| Compound | Case | Method | Remark | Distance from the attacked As to the leaving As [Å] | Distance from the attacked As to the molecule's Cl [Å] | Distance from the molecule's Cl to the transferred H [Å] | Distance from the leaving As to the transferred H [Å] |
|---|---|---|---|---|---|---|---|
| amorphous phase of As₂Se₃ | reaction As-As + HCl → As-Cl + H-As of one molecule with one As-As bond, at one 2.48 Å bond picked as typical, with the attacked As bonded to 2 Se and 1 As, and the leaving As to 2 Se and 1 As at angles of 97° and 102° to the bond, in the product | r2SCAN+rVV10 | a learned potential made the glass; the attacked bond doesn't fully break | 2.52 | 2.38 | 4.24 | 1.52 |